Mg4IrPd3 (P4/mmm) | r2SCAN | width of hyperbolic range 0.00 eV | mean interband ε2 from 800 to 2500 nm 31
Ca(SCN)2·2H2O (Pnma) | r2SCAN+rVV10 | electron mass (along b) 1.3 m_e | electron mass (along c) 3.5 m_e | electron mass (along a) 12 m_e
PrBr3 (P63/m) | r2SCAN+rVV10 | electron effective mass 1.30 electron masses
GdCr3(BO3)4 (R32) | r2SCAN+U | electron density of states mass 2.3 m_e | effective density of conduction states at 300 K 8.8e+19 per cm³ | distance to the next conduction band of its spin 0.04 eV | distance to the conduction bottom of the other spin 0.22 eV | hole mass 3.7 m_e | hole density of states mass 3.2 m_e
trigonal NpKGeBr<sub>6</sub> (P-31c) | r2SCAN+U | field gradient Vzz (K) -0.149 ×10²¹ V/m² | field gradient's asymmetry (K) 0.00 | quadrupole coupling size (K) 0.217 MHz | highest NQR line (K) 0.109 MHz | field gradient Vzz (Ge) -0.56 ×10²¹ V/m² | field gradient's asymmetry (Ge) 0.00
tetragonal GaIr<sub>2</sub>Y<sub>3</sub> (P4/mmm) | r2SCAN | states at the Fermi level 0.42 per eV per atom
tetragonal Co<sub>2</sub>CaBP (I4mm) | r2SCAN | resistivity times mean free path along worst axis 20.1 ×10⁻¹⁶ Ω m²
cubic CrMo<sub>3</sub> (Fm-3m) | r2SCAN | nearest neighbours (Mo–Cr) 2.68 Å | nearest neighbours (Mo–Mo) 2.68 Å
Ag5PS4Cl2 (Amm2) | r2SCAN | electron effective mass 0.27 electron masses
Zr2TiPd4As4 (Pm) | r2SCAN | plasma frequency 1.08 eV | rms Fermi velocity 2.34 ×10⁵ m/s | resistivity times mean free path 109 ×10⁻¹⁶ Ω m² | lowest plasma frequency 0.86 eV | highest plasma frequency 1.28 eV | resistivity times mean free path along best axis 83.3 ×10⁻¹⁶ Ω m²
trigonal Eu<sub>2</sub>CaI<sub>6</sub> (P-31m) | r2SCAN+rVV10 | volume 43 Å³ per atom
tetragonal PdNi<sub>9</sub>Co<sub>2</sub> (P4/mmm) | r2SCAN | elastic constant (C11) 289 GPa | elastic constant (C12) 159 GPa | elastic constant (C13) 178 GPa | elastic constant (C33) 292 GPa | elastic constant (C44) 139 GPa | elastic constant (C66) 116 GPa
orthorhombic Pt<sub>4</sub>Y<sub>3</sub>Ca<sub>3</sub> (Amm2) | r2SCAN | absorption of a small sphere in water (400 to 700 nm) 23 μm²/μm³ | absorption of a small sphere in water (700 to 1350 nm) 6.2 μm²/μm³
UZr4N5 (I4/m) | r2SCAN | plasma frequency 3.30 eV | rms Fermi velocity 3.62 ×10⁵ m/s | resistivity times mean free path 18.2 ×10⁻¹⁶ Ω m² | lowest plasma frequency 2.88 eV | highest plasma frequency 4.01 eV | resistivity times mean free path along best axis 12.5 ×10⁻¹⁶ Ω m²
CrTi2Te4 (C2/m) | r2SCAN | volume 25 Å³ per atom
cubic AgFrH<sub>2</sub> (Fd-3m) | r2SCAN | energy above hull 11 meV/atom | density 6.76 g/cm³ | formation energy with spin-orbit coupling -0.085 eV/atom